Relaxed structures from a DFT study of Al(C2H5)2(acac) adsorbed on Al/Cu-terminated η2-CuAl(001) (axes b < c < a)

They can include metastable forms and reference structures, such as a clean host or a free molecule. Learned potentials proposed many of the starting structures, and made any amorphous part.

A slab (Al73C9Cu66H17O2), relaxed in rev-vdW-DF2 with the first 96 atoms held:
167
Lattice="12.7364 0 0 -3.9308 11.6078 0 0 0 32.5" pbc="T T F"
Al 2.988 1.012 6
Al 9.356 1.012 6
Cu 0.957 2.48 6.026
Cu 7.325 2.48 6.026
Al 1.677 4.881 6
Al 8.045 4.881 6
Cu -0.354 6.35 6.026
Cu 6.015 6.35 6.026
Al 0.367 8.75 6
Al 6.735 8.75 6
Cu -1.664 10.219 6.026
Cu 4.704 10.219 6.026
Al 0.236 0.08 6.053
Al 6.604 0.08 6.053
Al -1.074 3.949 6.053
Al 5.294 3.949 6.053
Al -2.385 7.819 6.053
Al 3.984 7.819 6.053
Cu 3.058 3.192 7.314
Cu 9.426 3.192 7.314
Cu 1.748 7.061 7.314
Cu 8.116 7.061 7.314
Cu 0.438 10.931 7.314
Cu 6.806 10.931 7.314
Cu 5.284 1.789 7.399
Cu 11.652 1.789 7.399
Cu 3.973 5.659 7.399
Cu 10.341 5.659 7.399
Cu 2.663 9.528 7.399
Cu 9.031 9.528 7.399
Al 0.909 2.464 8.638
Al 7.277 2.464 8.638
Al -0.401 6.334 8.638
Al 5.967 6.334 8.638
Al -1.711 10.203 8.638
Al 4.657 10.203 8.638
Al 3.487 1.181 8.86
Al 9.855 1.181 8.86
Al 2.177 5.05 8.86
Al 8.545 5.05 8.86
Al 0.866 8.919 8.86
Al 7.235 8.919 8.86
Al 4.754 3.767 9.083
Al 11.123 3.767 9.083
Al 3.444 7.636 9.083
Al 9.812 7.636 9.083
Al 2.134 11.505 9.083
Al 8.502 11.505 9.083
Cu 1.69 0.572 10.321
Cu 8.059 0.572 10.321
Cu 0.38 4.442 10.321
Cu 6.748 4.442 10.321
Cu -0.93 8.311 10.321
Cu 5.438 8.311 10.321
Cu 2.605 3.039 10.406
Cu 8.974 3.039 10.406
Cu 1.295 6.908 10.406
Cu 7.663 6.908 10.406
Cu -0.015 10.777 10.406
Cu 6.353 10.777 10.406
Al 3.986 1.35 11.72
Al 10.354 1.35 11.72
Al 0.37 2.282 11.668
Al 6.738 2.282 11.668
Cu 4.707 3.75 11.694
Cu 11.075 3.75 11.694
Al 2.676 5.219 11.72
Al 9.044 5.219 11.72
Al -0.941 6.151 11.668
Al 5.427 6.151 11.668
Cu 3.397 7.62 11.694
Cu 9.765 7.62 11.694
Al 1.366 9.088 11.72
Al 7.734 9.088 11.72
Al -2.251 10.02 11.668
Al 4.117 10.02 11.668
Cu 2.086 11.489 11.694
Cu 8.455 11.489 11.694
Cu 1.75 0.593 12.982
Cu 8.119 0.593 12.982
Cu 0.44 4.462 12.982
Cu 6.808 4.462 12.982
Cu -0.87 8.331 12.982
Cu 5.498 8.331 12.982
Cu 2.666 3.059 13.067
Cu 9.034 3.059 13.067
Cu 1.355 6.928 13.067
Cu 7.723 6.928 13.067
Cu 0.045 10.798 13.067
Cu 6.413 10.798 13.067
Al 4.659 3.734 14.305
Al 11.028 3.734 14.305
Al 3.349 7.604 14.305
Al 9.717 7.604 14.305
Al 2.039 11.473 14.305
Al 8.407 11.473 14.305
Al 0.855 2.437 14.541
Al -0.463 6.316 14.543
Al 7.228 2.478 14.575
Al 5.906 6.308 14.557
Al -1.768 10.183 14.553
Al 4.644 10.183 14.594
Al 3.449 1.166 14.749
Al 9.834 1.179 14.717
Al 2.113 5.033 14.77
Al 8.479 5.051 14.765
Al 0.801 8.899 14.751
Al 7.181 8.868 14.779
Cu 7.637 0.459 16.044
Cu 2.786 9.601 16.021
Cu 5.469 1.798 16.111
Cu 11.826 1.837 16.071
Cu 4.128 5.691 16.078
Cu 10.486 5.727 16.072
Cu 9.167 9.579 16.077
Cu 1.231 0.388 16.169
Cu 6.278 4.246 16.214
Cu -0.093 4.281 16.165
Cu -1.406 8.155 16.173
Cu 4.939 8.168 16.183
Al 10.298 3.493 17.074
Al 2.681 7.378 17.122
Al 9 7.392 17.142
Al 7.668 11.224 17.126
Cu 3.381 1.058 17.235
Cu 9.697 1.124 17.199
Al 3.997 3.476 17.165
Al 1.36 2.584 17.286
Cu 2.018 4.98 17.287
Cu 8.367 5.002 17.271
Al 0.028 6.478 17.311
Al 6.355 6.476 17.335
Cu 0.729 8.871 17.256
Cu 6.989 8.9 17.304
Al -1.218 10.343 17.303
Al 7.648 2.571 17.545
Al 4.807 10.344 17.529
Al 1.618 11.263 17.493
H 4.972 3.236 19.122
O 2.456 11.424 19.157
O 7.557 2.196 19.424
C 3.797 10.786 19.351
H 3.692 2.079 19.59
H 2.924 8.846 19.731
C 8.723 1.499 19.845
C 8.721 0.14 19.873
H 9.974 3.251 19.915
C 4.607 2.58 19.953
C 3.617 9.551 20.219
Al 6.122 1.318 20.258
H 5.677 11.281 20.314
H 4.581 9.037 20.359
C 9.724 2.37 20.529
H 10.646 1.816 20.75
H 3.489 4.207 20.925
C 4.279 3.474 21.158
H 3.205 9.798 21.212
H 9.302 2.753 21.475
H 5.162 4.038 21.496
H 3.93 2.876 22.013
H 1.133 10.644 22.11
C 6.345 0.827 22.157
H 7.282 0.281 22.355
H 4.188 0.521 22.499
C 1.213 11.601 22.651
H 6.412 1.754 22.757
H 1.277 11.36 23.725

A slab (Al73C9Cu66H17O2), relaxed in rev-vdW-DF2 with the first 96 atoms held:
167
Lattice="12.7364 0 0 -3.9308 11.6078 0 0 0 32.5" pbc="T T F"
Al 2.988 1.012 6
Al 9.356 1.012 6
Cu 0.957 2.48 6.026
Cu 7.325 2.48 6.026
Al 1.677 4.881 6
Al 8.045 4.881 6
Cu -0.354 6.35 6.026
Cu 6.015 6.35 6.026
Al 0.367 8.75 6
Al 6.735 8.75 6
Cu -1.664 10.219 6.026
Cu 4.704 10.219 6.026
Al 0.236 0.08 6.053
Al 6.604 0.08 6.053
Al -1.074 3.949 6.053
Al 5.294 3.949 6.053
Al -2.385 7.819 6.053
Al 3.984 7.819 6.053
Cu 3.058 3.192 7.314
Cu 9.426 3.192 7.314
Cu 1.748 7.061 7.314
Cu 8.116 7.061 7.314
Cu 0.438 10.931 7.314
Cu 6.806 10.931 7.314
Cu 5.284 1.789 7.399
Cu 11.652 1.789 7.399
Cu 3.973 5.659 7.399
Cu 10.341 5.659 7.399
Cu 2.663 9.528 7.399
Cu 9.031 9.528 7.399
Al 0.909 2.464 8.638
Al 7.277 2.464 8.638
Al -0.401 6.334 8.638
Al 5.967 6.334 8.638
Al -1.711 10.203 8.638
Al 4.657 10.203 8.638
Al 3.487 1.181 8.86
Al 9.855 1.181 8.86
Al 2.177 5.05 8.86
Al 8.545 5.05 8.86
Al 0.866 8.919 8.86
Al 7.235 8.919 8.86
Al 4.754 3.767 9.083
Al 11.123 3.767 9.083
Al 3.444 7.636 9.083
Al 9.812 7.636 9.083
Al 2.134 11.505 9.083
Al 8.502 11.505 9.083
Cu 1.69 0.572 10.321
Cu 8.059 0.572 10.321
Cu 0.38 4.442 10.321
Cu 6.748 4.442 10.321
Cu -0.93 8.311 10.321
Cu 5.438 8.311 10.321
Cu 2.605 3.039 10.406
Cu 8.974 3.039 10.406
Cu 1.295 6.908 10.406
Cu 7.663 6.908 10.406
Cu -0.015 10.777 10.406
Cu 6.353 10.777 10.406
Al 3.986 1.35 11.72
Al 10.354 1.35 11.72
Al 0.37 2.282 11.668
Al 6.738 2.282 11.668
Cu 4.707 3.75 11.694
Cu 11.075 3.75 11.694
Al 2.676 5.219 11.72
Al 9.044 5.219 11.72
Al -0.941 6.151 11.668
Al 5.427 6.151 11.668
Cu 3.397 7.62 11.694
Cu 9.765 7.62 11.694
Al 1.366 9.088 11.72
Al 7.734 9.088 11.72
Al -2.251 10.02 11.668
Al 4.117 10.02 11.668
Cu 2.086 11.489 11.694
Cu 8.455 11.489 11.694
Cu 1.75 0.593 12.982
Cu 8.119 0.593 12.982
Cu 0.44 4.462 12.982
Cu 6.808 4.462 12.982
Cu -0.87 8.331 12.982
Cu 5.498 8.331 12.982
Cu 2.666 3.059 13.067
Cu 9.034 3.059 13.067
Cu 1.355 6.928 13.067
Cu 7.723 6.928 13.067
Cu 0.045 10.798 13.067
Cu 6.413 10.798 13.067
Al 4.659 3.734 14.305
Al 11.028 3.734 14.305
Al 3.349 7.604 14.305
Al 9.717 7.604 14.305
Al 2.039 11.473 14.305
Al 8.407 11.473 14.305
Al 0.846 2.446 14.549
Al 7.215 2.447 14.542
Al 5.92 6.312 14.547
Al -1.786 10.2 14.533
Al 4.598 10.18 14.544
Al -0.44 6.296 14.563
Al 8.508 5.034 14.743
Al 3.415 1.167 14.78
Al 9.79 1.16 14.774
Al 2.128 5.01 14.76
Al 0.813 8.91 14.803
Al 7.185 8.902 14.757
Cu -1.348 8.151 16.048
Cu 5.429 1.838 16.07
Cu 11.797 1.859 16.078
Cu 4.141 5.69 16.06
Cu 10.496 5.76 16.108
Cu 9.204 9.535 16.094
Cu 2.824 9.584 16.077
Cu 1.208 0.406 16.174
Cu 7.589 0.421 16.166
Cu -0.099 4.306 16.185
Cu 6.282 4.288 16.163
Cu 4.976 8.144 16.162
Al 3.98 3.486 17.148
Al 2.659 7.349 17.078
Al 1.336 11.233 17.125
Al 7.719 11.241 17.095
Al 10.361 3.533 17.179
Cu 8.389 5.049 17.227
Cu 3.303 1.085 17.302
Cu 9.69 1.138 17.294
Al 1.319 2.609 17.325
Al 7.714 2.633 17.299
Cu 2.019 4.992 17.262
Al 6.448 6.506 17.297
Cu 7.093 8.862 17.256
Al 5.077 10.34 17.317
Cu 0.718 8.856 17.359
Al -1.377 10.277 17.369
Al -0.002 6.471 17.479
Al 9.218 7.447 17.498
H 11.263 4.283 19.058
O -0.299 6.878 19.275
O 9.916 7.728 19.266
C 0.148 8.298 19.31
H 9.538 4.45 19.517
C -2.315 9.006 19.579
C -0.954 9.209 19.636
H 8.5 9.965 19.551
C 10.572 4.534 19.903
H 2.145 7.748 19.948
H -0.642 10.173 20.052
C -3.325 9.931 20.171
Al -1.79 6.457 20.271
C 1.325 8.41 20.265
H 1.71 9.441 20.281
H -2.925 10.949 20.281
H 10.536 2.494 20.717
C 10.79 3.52 21.032
H 9.111 9.556 21.166
H 1.038 8.127 21.294
H -0.898 3.51 21.37
H 10.167 3.758 21.908
C -1.77 7.059 22.154
H -1.604 8.149 22.211
H 9.949 6.905 22.562
H 0.277 6.447 22.693
H -0.957 5.265 23.135
C -0.754 6.343 23.065
H -0.766 6.74 24.094

A slab (Al73C9Cu66H17O2), relaxed in rev-vdW-DF2 with the first 96 atoms held:
167
Lattice="12.7364 0 0 -3.9308 11.6078 0 0 0 32.5" pbc="T T F"
Al 2.988 1.012 6
Al 9.356 1.012 6
Cu 0.957 2.48 6.026
Cu 7.325 2.48 6.026
Al 1.677 4.881 6
Al 8.045 4.881 6
Cu -0.354 6.35 6.026
Cu 6.015 6.35 6.026
Al 0.367 8.75 6
Al 6.735 8.75 6
Cu -1.664 10.219 6.026
Cu 4.704 10.219 6.026
Al 0.236 0.08 6.053
Al 6.604 0.08 6.053
Al -1.074 3.949 6.053
Al 5.294 3.949 6.053
Al -2.385 7.819 6.053
Al 3.984 7.819 6.053
Cu 3.058 3.192 7.314
Cu 9.426 3.192 7.314
Cu 1.748 7.061 7.314
Cu 8.116 7.061 7.314
Cu 0.438 10.931 7.314
Cu 6.806 10.931 7.314
Cu 5.284 1.789 7.399
Cu 11.652 1.789 7.399
Cu 3.973 5.659 7.399
Cu 10.341 5.659 7.399
Cu 2.663 9.528 7.399
Cu 9.031 9.528 7.399
Al 0.909 2.464 8.638
Al 7.277 2.464 8.638
Al -0.401 6.334 8.638
Al 5.967 6.334 8.638
Al -1.711 10.203 8.638
Al 4.657 10.203 8.638
Al 3.487 1.181 8.86
Al 9.855 1.181 8.86
Al 2.177 5.05 8.86
Al 8.545 5.05 8.86
Al 0.866 8.919 8.86
Al 7.235 8.919 8.86
Al 4.754 3.767 9.083
Al 11.123 3.767 9.083
Al 3.444 7.636 9.083
Al 9.812 7.636 9.083
Al 2.134 11.505 9.083
Al 8.502 11.505 9.083
Cu 1.69 0.572 10.321
Cu 8.059 0.572 10.321
Cu 0.38 4.442 10.321
Cu 6.748 4.442 10.321
Cu -0.93 8.311 10.321
Cu 5.438 8.311 10.321
Cu 2.605 3.039 10.406
Cu 8.974 3.039 10.406
Cu 1.295 6.908 10.406
Cu 7.663 6.908 10.406
Cu -0.015 10.777 10.406
Cu 6.353 10.777 10.406
Al 3.986 1.35 11.72
Al 10.354 1.35 11.72
Al 0.37 2.282 11.668
Al 6.738 2.282 11.668
Cu 4.707 3.75 11.694
Cu 11.075 3.75 11.694
Al 2.676 5.219 11.72
Al 9.044 5.219 11.72
Al -0.941 6.151 11.668
Al 5.427 6.151 11.668
Cu 3.397 7.62 11.694
Cu 9.765 7.62 11.694
Al 1.366 9.088 11.72
Al 7.734 9.088 11.72
Al -2.251 10.02 11.668
Al 4.117 10.02 11.668
Cu 2.086 11.489 11.694
Cu 8.455 11.489 11.694
Cu 1.75 0.593 12.982
Cu 8.119 0.593 12.982
Cu 0.44 4.462 12.982
Cu 6.808 4.462 12.982
Cu -0.87 8.331 12.982
Cu 5.498 8.331 12.982
Cu 2.666 3.059 13.067
Cu 9.034 3.059 13.067
Cu 1.355 6.928 13.067
Cu 7.723 6.928 13.067
Cu 0.045 10.798 13.067
Cu 6.413 10.798 13.067
Al 4.659 3.734 14.305
Al 11.028 3.734 14.305
Al 3.349 7.604 14.305
Al 9.717 7.604 14.305
Al 2.039 11.473 14.305
Al 8.407 11.473 14.305
Al 0.855 2.437 14.548
Al -0.464 6.314 14.543
Al 5.908 6.31 14.549
Al -1.772 10.183 14.549
Al 7.23 2.476 14.579
Al 4.637 10.18 14.579
Al 9.828 1.176 14.737
Al 3.446 1.161 14.773
Al 2.111 5.033 14.766
Al 8.477 5.051 14.767
Al 0.799 8.899 14.751
Al 7.187 8.871 14.771
Cu 7.637 0.451 16.045
Cu 2.791 9.592 16.013
Cu 5.477 1.786 16.131
Cu 11.821 1.839 16.082
Cu 4.124 5.704 16.059
Cu 10.483 5.725 16.073
Cu 9.172 9.582 16.077
Cu 1.238 0.393 16.183
Cu -0.098 4.282 16.168
Cu 6.276 4.254 16.199
Cu -1.404 8.157 16.172
Cu 4.95 8.163 16.165
Al 3.989 3.489 17.099
Al 10.279 3.492 17.07
Al 2.688 7.379 17.127
Al 9.004 7.387 17.142
Al 7.662 11.225 17.121
Cu 9.68 1.135 17.236
Cu 3.396 1.08 17.281
Al 1.352 2.588 17.299
Cu 2.015 4.986 17.279
Cu 8.356 4.993 17.276
Al 0.024 6.479 17.312
Al 6.356 6.478 17.328
Cu 0.735 8.865 17.256
Cu 7.004 8.892 17.292
Al -1.194 10.353 17.288
Al 4.84 10.323 17.489
Al 1.653 11.237 17.517
Al 7.586 2.564 17.557
O 2.507 11.305 19.19
C 3.884 10.742 19.326
O 7.463 2.141 19.418
H 4.968 3.906 19.38
H 3.734 1.63 19.453
C 8.777 0.155 19.79
C 8.693 1.516 19.774
H 3.147 8.758 19.758
H 9.791 3.367 19.902
C 3.809 9.511 20.215
H 5.775 11.353 20.199
C 4.373 1.985 20.289
C 4.439 3.518 20.277
H 3.446 3.999 20.297
H 4.806 9.058 20.332
Al 6.154 1.131 20.361
C 9.651 2.43 20.466
H 10.628 1.948 20.608
H 5.014 3.912 21.133
H 3.837 1.655 21.199
H 3.412 9.747 21.217
H 9.245 2.71 21.455
C 6.724 0.787 22.23
H 7.714 0.307 22.305
H 1.607 10.575 22.596
H 6.848 1.775 22.717
C 1.763 11.576 23.032
H 4.709 0.459 23.053
H 2.068 11.425 24.08
